Computed values

Measurements on CsAuI3 (I4/mmm) find a = 8.284, c = 12.092 Å (tetragonal distorted perovskite, powder X-ray diffraction). According to vdW-DF2, tetragonal CsAuI3 perovskite (space group I4/mmm) has a cell length a of 8.643 Å and a c lattice constant of 12.527 Å.